Calculated properties

Formula	Symmetry	System	Theory	Remark	Fermi contact term of the ¹¹⁹Sn hyperfine interaction [MHz]	A_dip(¹¹⁹Sn) (A∥ = A_iso + 2A_dip) [MHz]
rutile SnO₂	P4₂/mnm, tetragonal	In_Sn, charge 0, spin 1/2, about Cs symmetry, nucleus: Sn with 6 O at 2.06 to 2.08 Å, 4.78 Å from the atom with the most spin, mean of 2 alike	DD-PBE0 on HSE06 geometries	the isotropic part lacks core polarization	17.0	-0.87